We ran harmonic transition-state theory on optB88-vdW//rev-vdW-DF2 on the CH3C(O)2CHC(CH3)O + O → CH3C(O)2CHC(CH2)O + OH reaction with all species adsorbed on Ru(10-11) (remark: the same calculation in rev-vdW-DF2 missed its lab check on barriers; the barrier may be too low, as DFT didn't follow the whole path) and found that its lg(k_f/s⁻¹) at 200 °C, site-normalised, unit coverages is 0.8, its lg(k_f/s⁻¹) at 300 °C, site-normalised, unit coverages is 2.9, its lg(k_f/s⁻¹) at 400 °C, site-normalised, unit coverages is 4.3 and its common logarithm of the rate constant of the back reaction in s⁻¹ per site, at 300 °C and unit coverages is 3.5. We ran harmonic transition-state theory on r2SCAN+rVV10//rev-vdW-DF2 on the reaction MoCl* → Mo* + Cl* on Mo(111) (remark: the same calculation in rev-vdW-DF2 missed its lab check on barriers) and found that its base-10 logarithm of the forward reaction rate constant in s⁻¹ at 200 °C is 8.2, its base-10 logarithm of the forward reaction rate constant in s⁻¹ at 300 °C is 9.0, its base-10 logarithm of the forward reaction rate constant in s⁻¹ at 400 °C is 9.5 and its common logarithm of the rate constant of the back reaction in s⁻¹ per site, at 300 °C and unit coverages is 9.9.